Computed values

NbWSSe$_{3}$ (P3m1), I substitutional on S ($\mathrm{I_{S}}$), site fraction 1/4 | PET-OMAD-S (machine-learned potential) (remark: doubtful: it includes the strain energy of another functional's geometry) | substitution energy 1.52 eV